GeSiO4 [Cmmm], S-on-O substitution (next to 2 Ge and 1 Si), 1-in-32 replacement; r²SCAN+rVV10; calculated largest gap near EF: 3.208 eV; calculated E_gap (HOMO-LUMO): 3.208 eV
CsAgAu2Se2 [C2/m]; DFT (r2SCAN); calculated largest gap near EF: 1.859 eV; calculated E_gap (HOMO-LUMO): 1.859 eV